compound & symmetry & functional & largest sphere-integrated spin magnetisation [μ_B] \\
\hline
CrPd2Pt9 & P4/mmm & r2SCAN meta-GGA & 3.04 \\